At the r²SCAN+D3(BJ)-ATM level, a (010) slab of ordered Cd<sub>0.5</sub>Zn<sub>0.5</sub>O [Pna2<sub>1</sub>] (6.9 Å slab) shows a surface energy σ of 1.1 J/m².